FeHf4Si [P4/mcc], (101) face, 8.2 Å film by GGA-PBEsol → WF 3.88 eV
LaPt2SnP [P4/nmm], (110) surface, 6.7 Å film by r²SCAN → specific surface energy 1.02 J/m²
Sr2RaS3 [P-3m1], neutral Sr-on-Ra antisite (SrRa), 24-atom cell by DSH → theoretical largest spacing between adjacent energy levels near the Fermi level 4.177 eV, theoretical E_gap (HOMO-LUMO) 4.177 eV
CaAs2 [P21/m], (010) surface, 5.7 Å film by WC → WF 3.74 eV